Calculated properties

PW91 run on PbSiGeC [R3m] finished: formation energy per atom = 0.6 eV/atom
MACE-MPA-0 (machine-learned potential) run on Mg3Zn5O8 [Amm2] finished: formation energy per atom = -2.0 eV/atom
PBE run on V2FeZn3 [P6_3/mmc] finished: formation energy per atom = 0.1 eV/atom
optB86b-vdW run on Ti4W2AlSn [R-3m] finished: formation energy per atom = -0.2 eV/atom
r²SCAN run on Hg4STe2Se [Pmm2] (remark: doubtful) finished: formation energy per atom = -0.2 eV/atom
PBE run on SnSO5 [Pnma] finished: formation energy per atom = -1.2 eV/atom
PBEsol run on FeO [P4_2/mmc] (remark: not the ground state; doubtful: it includes the strain energy of another functional's geometry) finished: formation energy per atom = -0.9 eV/atom; vs experimental value: FeO (wüstite, Fm-3m): formation enthalpy -272 kJ/mol, or -1.41 eV/atom (298.15 K, actual composition about Fe0.95O)
LDA run on BiTaC2 [P3m1] (remark: doubtful: it includes the strain energy of another functional's geometry) finished: formation energy per atom = 0.8 eV/atom
MS2 run on MnZn [Pm-3m] finished: formation energy per atom = 0.0 eV/atom
MACE-MPA-0 (machine-learned potential) run on CuAu-ordered GaInP2 finished: formation energy per atom = -0.3 eV/atom
PBEsol run on Al2TaVO8 [P2] finished: formation energy per atom = -2.8 eV/atom
PBEsol run on Nb2NiCo3 [P6_3/mmc] finished: formation energy per atom = -0.2 eV/atom
PBE run on Ti4CrFe2Ni [R3m] finished: formation energy per atom = -0.3 eV/atom
rVV10 run on NbMoS4 [Cm] finished: formation energy per atom = -1.1 eV/atom
rev-vdW-DF2 run on Ge2SbGaS5 [P3m1] finished: formation energy per atom = -0.4 eV/atom
PBE run on Y2Sc3AlN6 [C2/m] finished: formation energy per atom = -1.6 eV/atom
r²SCAN run on LiTaO3 [P4/mbm] finished: formation energy per atom = -2.9 eV/atom; vs experimental value: LiTaO3 (hexagonal, R3c): formation enthalpy -1419.2 kJ/mol (298 K)
PW91 run on HfNiSi4 [P2/c] (remark: doubtful: it includes the strain energy of another functional's geometry) finished: formation energy per atom = -0.2 eV/atom
PBEsol run on Cu9InSn2 [P2] finished: formation energy per atom = 0.0 eV/atom
PBEsol run on LaYB4C4 [P4/m] finished: formation energy per atom = -0.5 eV/atom
SevenNet-l3i5 (machine-learned potential) run on Cd2Mg2S3Se [Cm] finished: formation energy per atom = -1.0 eV/atom
PBE run on LaSc2BiO6 [R32] finished: formation energy per atom = -2.9 eV/atom
r2SCAN+D3(BJ) run on AlB3N3P [P3m1] (remark: doubtful) finished: formation energy per atom = -0.2 eV/atom
PET-OMat-S (machine-learned potential) run on B4N3As [P3m1] finished: formation energy per atom = -0.4 eV/atom
PET-OMAD-S (machine-learned potential) run on Ga2B2N3Sb [Pmm2] (remark: doubtful: it includes the strain energy of another functional's geometry) finished: formation energy per atom = 0.2 eV/atom
r²SCAN run on NbP [Fm-3m] (remark: doubtful: it includes the strain energy of another functional's geometry) finished: formation energy per atom = -0.7 eV/atom
PBE run on In2GaPAs2 [P3m1] finished: formation energy per atom = -0.2 eV/atom
SevenNet-0 (machine-learned potential) run on LaCoMnSi2 [I-4m2] finished: formation energy per atom = -0.7 eV/atom
PBEsol run on Si5GeP8 [Pm] finished: formation energy per atom = 0.0 eV/atom
PBEsol run on SnZn4S3Se2 [R3m] finished: formation energy per atom = -0.6 eV/atom
rSCAN run on Bi3SbTe6, two-dimensional (2D) nanosheet (remark: doubtful: it includes the strain energy of another functional's geometry) finished: formation energy per atom = -0.2 eV/atom
SevenNet-l3i5+D3(BJ) (machine-learned potential) run on LiBiO2 [R-3m] finished: formation energy per atom = -1.4 eV/atom